We ran r2SCAN+rVV10 on Pt3Te8 [#148] and found that its imaginary part of the dielectric constant due to interband transitions at 0.5 eV is 118, its imaginary part of the dielectric constant due to interband transitions at 0.75 eV is 51, its imaginary part of the dielectric constant due to interband transitions at 1 eV is 34, its imaginary part of the dielectric constant due to interband transitions at 1.25 eV is 28, its imaginary part of the dielectric constant due to interband transitions at 1.5 eV is 24 and its imaginary part of the dielectric constant due to interband transitions at 2 eV is 18.